1. hexagonal Ti3AgS3 (P63/mmc, no. 194), (0001) face, 4.5 Å slab: DFT (LDA) mean distance to the nearest neighbour 2.373 Å, distance between the film's outermost nuclei 3.064 Å, shortest distance between two atoms 2.322 Å
2. beta-GaS (P63/mmc), sheet, 4 layers: r2SCAN+D3(BJ) mean distance to the nearest neighbour 2.326 Å, height between the outermost atoms 27.98 Å, mean spacing of the layers 7.797 Å
3. RuNi, (110)-oriented film, approximately 9 Å thick, {100} in cubic notation, with aluminum replacing the outermost ruthenium: DFT-PBE mean distance to the nearest neighbour 2.548 Å, height between the outermost atoms 7.276 Å, distance from a replaced site to the nearest atom of the rest of the film 2.584 Å
4. Sn4GeSeTe4 (R3m), (11-20) surface, 8.8 Å film: DFT-PBE mean distance to the nearest neighbour 2.886 Å, distance between the film's outermost nuclei 6.927 Å, shortest distance between two atoms 2.592 Å
5. YB2, (11-20)-oriented film, t ≈ 10 Å, outermost Y atoms replaced with Hf: DFT-PBEsol mean distance to the nearest neighbour 2.037 Å, height between the outermost atoms 7.862 Å, distance from a replaced site to the nearest atom of the rest of the film 2.551 Å
6. TiCoBi (F-43m), (110) surface, 10.5 Å film: DFT-r2SCAN mean distance to the nearest neighbour 2.474 Å, distance between the film's outermost nuclei 9.071 Å, shortest distance between two atoms 2.254 Å
7. rock-salt LuBi (Fm-3m), (001) surface, 9.3 Å film: DFT-PBE mean distance to the nearest neighbour 3.053 Å, distance between the film's outermost nuclei 6.509 Å, shortest distance between two atoms 2.984 Å
8. hexagonal TiMoGe2 (P-6m2, no. 187), (010) face, 9.1 Å slab: DFT-PBE mean distance to the nearest neighbour 2.589 Å, distance between the film's outermost nuclei 7.761 Å, shortest distance between two atoms 2.480 Å
9. Sn2Ge3SeTe4 (Cm), (010) surface, 4.2 Å film: DFT-PBEsol mean distance to the nearest neighbour 2.749 Å
10. alpha-quartz GeO2 (P3121), (0001) surface, 9.6 Å film: DFT-PBE mean distance to the nearest neighbour 1.770 Å, distance between the film's outermost nuclei 7.192 Å, shortest distance between two atoms 1.763 Å
11. D0a TaNi3, (100) face, 8.4 Å slab: DFT-PBEsol mean distance to the nearest neighbour 2.483 Å, distance between the film's outermost nuclei 6.274 Å, shortest distance between two atoms 2.424 Å
12. monoclinic ordered HgS0.5Se0.5 (Cm, no. 8), (010) face, 6.4 Å slab: DFT-PBEsol mean distance to the nearest neighbour 2.523 Å, distance between the film's outermost nuclei 4.653 Å, shortest distance between two atoms 2.429 Å
13. KO3Cl, (010)-oriented film, t ≈ 8 Å, outermost O atoms replaced with S: DFT-PBEsol mean distance to the nearest neighbour 1.800 Å, height between the outermost atoms 8.766 Å, distance from a replaced site to the nearest atom of the rest of the film 1.989 Å
14. cubic CuAl3 (Pm-3m, no. 221), (111) face, 4.5 Å slab: DFT-PBE mean distance to the nearest neighbour 2.752 Å, distance between the film's outermost nuclei 2.405 Å, shortest distance between two atoms 2.752 Å
15. CuPt-ordered InP0.5As0.5, (11-20) face, 4.2 Å slab: DFT-r2SCAN mean distance to the nearest neighbour 2.521 Å, distance between the film's outermost nuclei 2.779 Å, shortest distance between two atoms 2.487 Å
16. tetragonal LaPd2Sb2 (P4/nmm, no. 129), (100) face, 4.6 Å slab: DFT (LDA) mean distance to the nearest neighbour 2.690 Å, distance between the film's outermost nuclei 3.043 Å, shortest distance between two atoms 2.649 Å